Computed values

LiInW$_2$O$_8$ (lithium indium tungstate) [C2/c], (130) slab, outermost layer O (out of LiO), subsurface a half-occupied layer of O, a half-occupied layer of In$_2$W$_2$O$_2$, O, a half-occupied layer of O, O, O, Li (out of LiO) and WO, from the bulk band edges / DFT-r2SCAN / E$_{vac}$ − E$_{CBM}$: 5.0 eV
Mg2Cd2TeSe3 [C2], (001) surface, ending in half a plane of Se over Mg, from the bulk band edges / r2SCAN+rVV10 / E$_{vac}$ − E$_{CBM}$: 4.5 eV
CaSnF$_6$ [Fm$\bar{3}$m], (100) slab, outermost layer F, subsurface CaSnF$_4$, from the bulk band edges / DFT-r2SCAN / E$_{vac}$ − E$_{CBM}$: 3.8 eV
Ga$_2$GeO$_4$ [Ama2], (010) slab, outermost layer Ge, subsurface 2 O, from the bulk band edges / DFT-HSE06 / E$_{vac}$ − E$_{CBM}$: 2.5 eV
ZnIn$_2$SnSb$_4$ [I$\bar{4}$2m], (101) slab, outermost layer a half-occupied layer of Zn, subsurface Sb, from the bulk band edges / DFT-HSE06 / E$_{vac}$ − E$_{CBM}$: 4.3 eV
MgZn$_3$O$_4$ [Cm], (10$\bar{1}$) slab, outermost layer Zn$_2$O$_2$, subsurface MgZnO$_2$, from the bulk band edges / DFT-HSE06 / E$_{vac}$ − E$_{CBM}$: 4.1 eV
Na$_2$CuF$_4$ [P2$_1$/c], (010) slab, outermost layer F, subsurface Na, from the bulk band edges / DFT-r2SCAN / E$_{vac}$ − E$_{CBM}$: 3.7 eV
HfMoO$_4$ [C2/m], (110) slab, outermost layer O, subsurface Hf, from the bulk band edges / r2SCAN+U / E$_{vac}$ − E$_{CBM}$: 5.2 eV
SrCl$_2$·2H$_2$O [C2/c], (100) slab, outermost layer H, subsurface Cl, from the bulk band edges / DFT-HSE06 / E$_{vac}$ − E$_{CBM}$: 0.7 eV
Cu(IO3)2 [P21], (001) surface, ending in I over O and O, from the bulk band edges / DFT-r2SCAN / E$_{vac}$ − E$_{CBM}$: 4.5 eV
Sr2MgWO6 [I4/m], (001) surface, ending in MgWO4 over Sr2O2, from the bulk band edges / DFT-r2SCAN / E$_{vac}$ − E$_{CBM}$: 2.9 eV
Ba$_2$W$_3$O$_{10}$ [C2/m], (001) slab, outermost layer a half-occupied layer of O, subsurface WO$_2$, from the bulk band edges / r2SCAN+U / E$_{vac}$ − E$_{CBM}$: 3.7 eV
SiTe$_2$ (silicon ditelluride) [Ibam], (110) slab, outermost layer Te, subsurface Te and 2 Si, from the bulk band edges / DFT-HSE06 / E$_{vac}$ − E$_{CBM}$: 4.6 eV
SrRuTaO6 [P312], (10-11) surface, ending in 2 O over Ta, from the bulk band edges / DFT-r2SCAN / E$_{vac}$ − E$_{CBM}$: 5.0 eV
Ca$_5$Se$_4$S [Immm], (001) slab, outermost layer a half-occupied layer of CaSe, subsurface CaSe, CaSe and CaS, from the bulk band edges / DFT-HSE06 / E$_{vac}$ − E$_{CBM}$: 2.3 eV
SrCoRuO$_6$ [P312], (11$\bar{2}$2) slab, outermost layer a half-occupied layer of O, subsurface O, a half-occupied layer of O and SrCoRu, from the bulk band edges / r2SCAN+U / E$_{vac}$ − E$_{CBM}$: 5.9 eV
C$_{22}$H$_{18}$CuN$_{10}$O$_{14}$S$_4$ [P$\bar{1}$], (10$\bar{1}$) slab, outermost layer 2 H (out of OH$_2$), subsurface S, C, O (out of OH$_2$) and C, from the bulk band edges / r2SCAN+rVV10 / E$_{vac}$ − E$_{CBM}$: 4.1 eV
MoN$_2$ (molybdenum dinitride) [P$\bar{6}$m2], (10$\bar{1}$2) slab, outermost layer MoN, subsurface N, from the bulk band edges / DFT-r2SCAN / E$_{vac}$ − E$_{CBM}$: 3.1 eV
LaInPO [R$\bar{3}$m], (01$\bar{1}$5) slab, outermost layer O, subsurface In, from the bulk band edges / DFT-r2SCAN / E$_{vac}$ − E$_{CBM}$: 2.2 eV
Ge$_5$TeSe$_4$ [C2/m], (101) slab, outermost layer Ge$_5$TeSe$_4$, subsurface Ge$_5$TeSe$_4$, from the bulk band edges / DFT-r2SCAN / E$_{vac}$ − E$_{CBM}$: 3.7 eV
Ca$_2$SiO$_4$ (dicalcium silicate) [P2$_1$/c], (001) slab, outermost layer O, subsurface 2 Ca, from the bulk band edges / DFT-HSE06 / E$_{vac}$ − E$_{CBM}$: 0.4 eV
Ba$_6$ZrS$_8$ [Fm$\bar{3}$m], (100) slab, outermost layer Ba$_2$ZrS$_4$, subsurface S, from the bulk band edges / DFT-HSE06 / E$_{vac}$ − E$_{CBM}$: 2.2 eV
Ba$_2$Ca$_2$Bi$_2$O [I4/mmm], (210) slab, outermost layer Ba$_2$Ca$_2$Bi$_2$O, subsurface Ba$_2$Ca$_2$Bi$_2$O, from the bulk band edges / DFT-HSE06 / E$_{vac}$ − E$_{CBM}$: 2.5 eV
TiSnO3 [P21/m], (011) surface, ending in Sn over O, from the bulk band edges / r2SCAN+rVV10 / E$_{vac}$ − E$_{CBM}$: 3.3 eV